With DFT (r2SCAN), we obtain for arsenic-doped 4H-SiC (P6_3mc) containing 1.3×10²¹ cm⁻³ of substitutional As_Si (2.78% of that sublattice) (periodic array of neutral dopants, site beside 4 C (quasi-cubic), at the undoped r2SCAN lattice, site symmetry 3m, no spin-orbit coupling) (remark: not checked against measurements; another form is close in energy, and other methods may prefer it) a dopant scattering potential for electrons (rms matrix element times cell volume, between states 0.79 Å⁻¹ apart and 0.40 eV from the band edge) of 23 eV Å³.

With LAK on r²SCAN geometries, we obtain for F-43m InAs with [Ge_In] = 1.1×10²¹ cm⁻³ (6.25% of In sites) (periodic array of neutral dopants, at the undoped r2SCAN+rVV10 lattice, no spin-orbit coupling) (remark: not checked against measurements) a dopant scattering potential for electrons (rms matrix element times cell volume, between states 1.03 Å⁻¹ apart and 1.19 eV from the band edge) of 130 eV Å³.

Calculations on Ce-doped InGaZnO₄ (R3m, 25% of In sites substituted, 3.1×10²¹ cm⁻³) (crystal with Ga and Zn in separate layers, periodic array of neutral dopants, at the undoped r2SCAN lattice, no spin-orbit coupling) with LAK on r²SCAN geometries (remark: not checked against measurements; dopant states pin the Fermi level, so the carrier count is an estimate) yield a dopant scattering potential for electrons (rms matrix element times cell volume, between states 1.12 Å⁻¹ apart and 2.69 eV from the band edge) of 16 eV Å³.

Calculations on 4H-SiC (P63mc) with Sn on 6.25% of the Si sites (3.0×10²¹ cm⁻³) (periodic array of neutral dopants, site beside 4 C (hexagonal), at the undoped r2SCAN lattice, site symmetry 3m, no spin-orbit coupling) with DFT (r2SCAN) (remark: not checked against measurements; another form is close in energy, and other methods may prefer it) yield a dopant scattering potential for electrons (rms matrix element times cell volume, between states 1.18 Å⁻¹ apart and 0.00 eV from the band edge) of 20 eV Å³.